Formula & Space group & Functional & Incompressibility [GPa] \\
\hline
ordered IrGe₀.₅Si₀.₅ & P2₁/m & MACE-MPA-0 (machine-learned potential) & 188 \\